Simulation summary

Hf2ZnIn, (110)-oriented slab, ~8 Å thick, outermost In replaced by Mg; DFT (PBEsol); mean NN distance 2.861 Å; separation of the outermost nuclei along the surface normal 6.842 Å; substituent–host nearest-neighbor distance in the film 3.052 Å
NaLiBe2P2 (P-3m1, #164), neutral missing Li atom (v_Li), pure-element reservoirs, 54-atom supercell; DFT (PBEsol); E_form 2.4 eV
PtAl8 (I4/mmm, #139), Ir substitutional on Pt (Ir_Pt), 1-in-8 replacement; DFT (PBEsol); substitutional energy 0.2 eV
Mg3ZnO4 (P-43m), N substituting for O, 1 in 16; PBEsol+SOC; total spin magnetic moment of the cell 0.999 μB; largest atomic spin magnetic moment 0.474 μB; maximum absolute site-resolved orbital moment m_orb 0.049 μB
Ca2Pd3Al4Ge (P-4m2, #115), Sr substitutional on Ca (Sr_Ca), 1-in-8 replacement; DFT (r2SCAN); substitutional energy 0.1 eV
HfCoGe2 (P4/nmm, #129), W substitutional on Hf (W_Hf), 1-in-8 replacement; r2SCAN+SOC; average DOS within approximately ±0.4 eV of the Fermi level 0.483 states/eV per atom
SrPbSe2 (P4/mmm, #123); DFT (r2SCAN); average volume per atom 30 Å^3/atom
LaY3N4 (Pm-3m, #221); MS-B86bl; average volume per atom 16 Å^3/atom
NbPt8 (I4/mmm, #139), (001)-oriented surface, t_film = 7.8 Å; rMS-RPBEl; average DOS within approximately ±0.2 eV of the Fermi level 1.048 states/eV per atom
W2FeB2 (P4/mbm); optB88-vdW; average DOS within approximately ±0.4 eV of the Fermi level 0.529 states/eV per atom; spin polarisation in the vicinity of the Fermi level -30.43 %; largest atomic spin magnetic moment 1.530 μB
Ba2TiFeO6 (Fm-3m, #225), neutral missing Fe atom (v_Fe), supercell size: 40 atoms; HSEsol; total spin magnetic moment of the cell 12.95 μB; largest atomic spin magnetic moment 3.216 μB
Ta3Nb3Pt2 (R32, #155), (10-10)-oriented surface, t_film = 10.5 Å; HSE03; vacuum work function 4.0 eV
Sc4S (R-3m), (10-11) surface, 11.7 Å film; DFT (PBEsol); surface energy per unit area 1.2 J/m²
ZrPd2Cu (Pmmn, #59), (100)-oriented surface, t_film = 6.8 Å; r2SCAN+SOC; average DOS within approximately ±0.2 eV of the Fermi level 0.314 states/eV per atom
cubic perovskite cesium calcium hydride, neutral missing Ca atom (v_Ca), pure-element reservoirs, 40-atom supercell; rVV10 (remark: doubtful: it includes the strain energy of another functional's geometry); E_form 7.3 eV
Pd3PtGe2 (C2/c, #15); DFT (PBEsol) (remark: doubtful: it relaxed to a cell whose proportions differ from the given one's by over 8%); Debye characteristic temperature from elastic data 239.9 K
In2Ga2S5Se (C2, #5), (100)-oriented surface, t_film = 13.9 Å; hybrid DFT (HSE06) (remark: doubtful: the cells may differ in a second way, such as a distortion that only some of them made, so their differences needn't come from the stated change); calculated smallest direct gap 1.877 eV
WAl4 (Cm, #8), Ge substitutional on Al (Ge_Al) (site 2 of 7), 1-in-24 replacement; optB88-vdW (remark: doubtful: it includes the strain energy of another functional's geometry); substitutional energy 0.7 eV
BaSrNCl (R3m, #160), (11-20)-oriented surface, t_film = 7.9 Å; HSE12s; ionization energy 2.7 eV
Zr4NS, (110) film, about 8 Å thick ({100} on the underlying tetragonal axes), with O for the outermost S; HISS+SOC; calculated band gap Eg 0.0 eV
PtSnTa2Se8 (P3m1, #156), neutral missing Ta atom (v_Ta) (site 2 of 2), supercell size: 36 atoms; HSE06+D3(BJ); average DOS within approximately ±0.4 eV of the Fermi level 0.228 states/eV per atom
Ca2Mg9La (C2/m, #12), Zn substitutional on Mg (Zn_Mg) (site 3 of 3), 1-in-27 replacement; hybrid DFT (HSE06); substitutional energy -0.2 eV
MgBeZn2O4 (I-42m, #121), (100)-oriented surface, t_film = 8.8 Å; DFT (r2SCAN); surface energy per unit area 2.9 J/m²
In5AlAs6 (R3, #146); PET-OMAD-S (machine-learned potential); average volume per atom 27 Å^3/atom